1. tetragonal O4 Sn2 Ti1 in P4_2/mbc, gap: own, wavelength: 589, thickness: 500: r2SCAN calculated energy of the absorption threshold above the fundamental gap 0.06 eV, calculated Kane energy EP of the lowest direct interband transition 0.26 eV, index of refraction n for 589 nm light 2.71, birefringence Δn at 589 nm 0.070
2. Cu3TaTe3S in R3m, gap: own, wavelength: 589, thickness: 500: r2SCAN calculated energy of the absorption threshold above the fundamental gap 0.82 eV, calculated Kane energy EP of the lowest direct interband transition 0.01 eV, index of refraction n for 589 nm light 3.30, birefringence Δn at 589 nm 0.195
3. stannite-type Cu2ZnSiTe4, gap: own, wavelength: 589, thickness: 500: r2SCAN calculated energy of the absorption threshold above the fundamental gap 0.18 eV, calculated Kane energy EP of the lowest direct interband transition 2.93 eV, index of refraction n for 589 nm light 3.48, birefringence Δn at 589 nm 0.572
4. hexagonal Ca4 H14 Mg3 in P-62m: an independent-particle absorption spectrum (r²SCAN, shifted to HSE06's gap) calculated energy of the absorption threshold above the fundamental gap 0.27 eV, birefringence Δn at 589 nm 0.064, index of refraction n for 589 nm light 2.01